Calculated properties

With DD-RSH-CAM, we obtain for NaYOsH$_{6}$ (F$\bar{4}$3m) a theoretical band gap E$_{g}$ of 5.00 eV.
With PET-OMat-S (machine-learned potential), we obtain for Mg4SnSe2Te3 (R3m) (+2% biaxial strain in the (0001) plane) a volume of 26.2 A^3/atom.
With r2SCAN+D3(BJ), we obtain for Ti$_{2}$Al (P6$_{3}$/mmc) a formation enthalpy of -0.36 eV/atom.
With DFT-r2SCAN, we obtain for Cu$_{4}$Ag (C2/m) a volume of 12.7 A^3/atom.